DFT results

crystal; space group; functional; result
ScIn₃F₆; Fmmm, No. 69; r²SCAN; "principal component of the electric field gradient at the scandium site -0.96 ×10²¹ V/m²; scandium electric field gradient (EFG) asymmetry parameter 0.83; magnitude of e²qQ/h at the Sc site 5.12 MHz; highest-frequency Sc NQR line 1.02 MHz"
BiMgFeO₅; P2₁/c, No. 14; r²SCAN+U; "principal component of the electric field gradient at the bismuth site -20.2 ×10²¹ V/m²; bismuth electric field gradient (EFG) asymmetry parameter 0.73; magnitude of e²qQ/h at the Bi site 206 MHz; highest-frequency Bi NQR line 32.9 MHz; principal component of the electric field gradient at the magnesium site 0.99 ×10²¹ V/m²; magnesium electric field gradient (EFG) asymmetry parameter 0.67"